Simulation summary

PBEsol on rescaled r²SCAN geometries predicts that interstitial F diffusion in hexagonal titanium aluminum nitride (Ti₂AlN) (space group P6₃/mmc) (remark: not checked against measurements) has an Em in the (001) plane (w/o ZPE) of 1.12 eV and an Em in the (001) plane (incl. r2SCAN ZPE) of 1.11 eV. r²SCAN+rVV10 on rescaled r²SCAN geometries gives interstitial H diffusion in tetragonal titanium tantalum nitride (TiTaN₂) (space group I4₁/amd) (remark: not checked against measurements; the real crystal is probably full of vacancies, unlike this ideal one; by separate channels that join only at a higher energy) an Em in the (001) plane (w/o ZPE) of 0.80 eV and an Em in the (001) plane (incl. r2SCAN ZPE) of 0.69 eV. RPBE on rescaled r²SCAN geometries gives O migration by the interstitial mechanism in V2AlC (space group P63/mmc) (remark: not checked against measurements) an Em in the (001) plane (w/o ZPE) of 1.84 eV and an Em in the (001) plane (incl. r2SCAN ZPE) of 1.81 eV.